Computed values

SbB$_4$As$_3$O$_{16}$ (space group I$\bar{4}$) was studied in r2SCAN+rVV10, where its ρ equals 3.86 g/cm³, its energy above the lowest-energy combination of other phases equals 52 meV per atom and its crystal binding energy relative to isolated atoms equals 5.29 eV atom⁻¹. CsRaOs4P4 (space group P4/mmm) was studied in r²SCAN, where its ρ equals 9.43 g/cm³, its energy above the lowest-energy combination of other phases equals -10 meV per atom, its crystal binding energy relative to isolated atoms equals 5.43 eV atom⁻¹ and its density of states at the Fermi energy equals 0.42 per eV per atom.